Si0.75Ge0.25(110)/SiO2 interface with Si0.75Ge0.25 pseudomorphically strained to Si, Si dangling bond (backed by three Si, a centre of the Pb family) near the interface, 0.7 Å into the Si0.75Ge0.25 from interface 2, total charge 0, reaction: Si-H + HF → Si-F + H2 | r²SCAN+rVV10 (remark: one path at one site in one model; an end point may not be fully relaxed; the products have a lower arrangement; not checked against measurements) | energy of the final state relative to the neutral passivated site alone and HF in the gas: 0.42 eV